At the PBEsol level, cubic In3Ga (Fm-3m) shows an energy of formation of 0.06 eV/atom.

At the revPBE level, tetragonal ZrTiSe4 (I-4m2) shows a density of states within about 0.2 eV of the Fermi level of 0.226 states/eV per atom.

According to WC, trigonal LaScO3 (P-3m1) has a mean electron mass of 1.71 m_e.

At the PET-MAD-S 1.6+D3(BJ) (machine-learned potential) level, orthorhombic W3MoS8 (Imm2) (-2% [100] uniaxial strain) shows an energy relative to the unstrained cell of 5.401 meV/atom and a uniaxial stress, positive in tension of -4.890 GPa.

According to r2SCAN+D4, orthorhombic Cs2BaSi4 (Ima2) has a mean electron mass of 0.96 m_e.

At the HSE06@PBE level, monoclinic Al3P2As (Cm) shows a computed band gap of 2.19 eV.

According to r2SCAN+rVV10, hexagonal WMoSe2Te2 (P-6m2) (remark: doubtful: it includes the strain energy of another functional's geometry) has an energy of formation of -0.37 eV/atom.

According to PBE, L12 Fe3Ga (Pm-3m) has a net moment of 1.77 μB/atom.